{"compound": "monoclinic HfO₂", "space_group": "No. 14", "system": "Ni-for-Hf substitution (Ni(Hf)), net magnetization 1 μB (q = +1), 2 μB (q = 0)", "method": "HSE06 + one-dimensional multiphonon theory", "remark": "the same atoms are lower as another defect; the spin is unsure; the carrier changes its orbital on the way; the host also self-traps holes; from an extrapolated curve; such values missed their lab check badly, and real capture can be far faster", "σ_p(T = 300 K) for direct multiphonon capture of a hole at a defect of charge 0 [cm²]": 1.7e-16, "σ_p(T = 150 K) for direct multiphonon capture of a hole at a defect of charge 0 [cm²]": 1.8e-16, "σ_p(T = 450 K) for direct multiphonon capture of a hole at a defect of charge 0 [cm²]": 1.7e-16, "nonradiative hole capture coefficient at 300 K, direct multiphonon emission, for a centre initially in charge state 0 [cm³/s]": 1.1e-09, "local Arrhenius activation energy of the cross-section for capturing a hole at charge 0, near 300 K [eV]": 0.00}